Computed values

MS0 run on Nb3MoRu2 in P4/mmm, uniaxially strained by +0.75% along [001] finished: R(589 nm) = 63.37 %, real refractive index (589 nm) = 4.401, extinction coefficient at 589 nm = 4.345, real refractive index (193 nm) = 0.972, extinction coefficient at 193 nm = 3.146
PET-MAD-S 1.6 (machine-learned potential) run on Li2PbF6 in P321 finished: incompressibility = 43 GPa
PET-MAD-S 1.6 (machine-learned potential) run on TaSi7C3Ge5 in R3m finished: atomic volume = 17.2 Å3/atom
PBEsol+SOC run on PuGe2 in P6/mmm (remark: not the ground state) finished: density of states N(E) averaged over approximately EF ± 0.2 eV = 1.941 states/eV per atom, max. atomic spin moment ms = 4.674 Bohr magnetons, largest single-atom μ_orb (magnitude) = 2.486 Bohr magnetons
MACE-MPA-0 (machine-learned potential) run on Ba7AlBi2O2 in I4/mmm finished: single-crystal elastic constant C44 = 13.46 GPa, Poisson's ratio (Voigt–Reuss–Hill average) = 0.277, polycrystalline P-wave velocity = 3.114 km/s, vt (polycrystal) = 1.728 km/s, Debye temperature ΘD from the average sound velocity = 173.6 K
PBEsol run on V4CdO10 in Amm2 finished: lowest Γ-point phonon frequency excluding acoustic modes (imaginary reported as negative) = 67.47 cm⁻¹
PBEsol run on TiCo2CuAlGa in Pmm2, Pmm2 order with 0% unlike pairs finished: atomic volume = 12.2 Å3/atom
LDA run on MoRh2Pt in Pmm2, +2.25% uniaxial strain along [010] finished: atomic volume = 14.1 Å3/atom